Simulation summary

With PBEsol ΔSCF on r2SCAN+rVV10 geometries, we obtain for a surface N atom (bonded to 2 H and Si, and to B of the adsorbate; 0.9 Å below the adsorbate-free surface's top heavy atom) beside intact adsorbed BF3 on amorphous Si3N4 with NH2 and NH surface densities of 4.3 and 4.3 nm⁻², respectively (θ = 0.86 nm⁻²) (remark: its lab check passed, but had no case like this; one small patch, and a learned potential made the glass; the surface is metastable, as it has a lower form) a binding energy Eb of the nitrogen 1s level with respect to the vacuum level of the surface without adsorbates (calibrated to one measured line) of 404.02 eV and an EB(N 1s) − EB(substrate N 1s) of 2.85 eV.
With r2SCAN ΔSCF on r2SCAN+rVV10 geometries, we obtain for an N atom (in F2N; bonded to 2 F, and to C of the surface) of reacted NF3 (split into CH3F2N (with CH3 from the slab, with no bond to the surface) and F (on Si)) on trimethylsilylated α-cristobalite SiO2(101) (2.4 OSiMe3/nm², 2.4 OH/nm²) (θ = 0.61 nm⁻²) (remark: its lab check passed, but had no case like this; one of several forms of this termination; other products may be lower; less sure, as electrons probably drifted into a level that the hole pulls down) a binding energy Eb of the nitrogen 1s level with respect to the vacuum level of the surface without adsorbates (calibrated to one measured line) of 408.81 eV.
Calculations on an N atom (bonded to 2 C and Hf, and to Hf of the surface; N-C 1.47 Å, N-Hf 2.28 Å, N-surface Hf 2.29 Å) of intact adsorbed HfCp(NMe2)3 on HfO2(-111) (monoclinic, clean surface) (θ = 0.76 nm⁻²) with r2SCAN ΔSCF on r2SCAN+rVV10 geometries (remark: its lab check passed, but had no case like this) yield a binding energy Eb of the nitrogen 1s level with respect to the vacuum level of the surface without adsorbates (calibrated to one measured line) of 402.93 eV.
With HSE06 ΔSCF on r2SCAN+rVV10 geometries, we obtain for a surface N atom (bonded to 3 Al, and to Al of the adsorbate; 1.7 Å below the adsorbate-free surface's top heavy atom) beside the adsorbed product of the step N-H* + AlEt3 → N-AlEt2* + C2H6 on NH2/H-terminated AlN(10-10) (one NH2 on each top-layer Al, one H on each top-layer N) (θ = 1.08 nm⁻²) (remark: its lab check passed, but had no case like this; the product may have lower forms) a binding energy Eb of the nitrogen 1s level with respect to the vacuum level of the surface without adsorbates (calibrated to one measured line) of 400.95 eV and an EB(N 1s) − EB(substrate N 1s) of 0.01 eV.
With PBEsol ΔSCF on r2SCAN+rVV10 geometries, we obtain for an N atom (bonded to 2 C) of intact adsorbed 1,2,4-triazole on bare TiN(100) (coverage 0.86 per nm²) (remark: its lab check passed, but had no case like this; a charge-transfer final state, so the main line may lie higher) a N 1s BE (vs. EF, one-point calibration to experiment) of 399.75 eV and an EB(N 1s) − EB(substrate N 1s) of 2.32 eV.
Calculations on an N atom (bonded to H, C and N) of intact adsorbed 1,2,4-triazole on ruthenium (0001) bearing a complete H adlayer in the fcc positions (θ = 0.99 nm⁻²) with RPBE ΔSCF on r2SCAN+rVV10 geometries (remark: its lab check passed, but had no case like this) yield a N 1s BE (vs. EF, one-point calibration to experiment) of 401.22 eV.
Calculations on an N atom (in C3H10NSi; bonded to H and Si, and to Si of the surface) of reacted SiMe3(NHSiMe3) (split into C3H9Si (on Si) and C3H10NSi (on Si)) on bare Si(100), with buckled dimers (p(2×2)) (coverage 0.85 per nm²) with PBEsol ΔSCF on r2SCAN+rVV10 geometries (remark: its lab check passed, but had no case like this; other products may be lower) yield a binding energy Eb of the nitrogen 1s level with respect to the vacuum level of the surface without adsorbates (calibrated to one measured line) of 402.48 eV.